Task: estimate the HSE result for Al2In2P3Sb in Cm, no. 8.
Answer: volumetric mass density 4.166 g/cm^3, mean nearest-neighbour distance 2.462 Å, a-axis lattice constant 13.64 Å, unit-cell edge length b 4.114 Å, lattice parameter c 7.193 Å and conventional unit cell angle β 100.2 degrees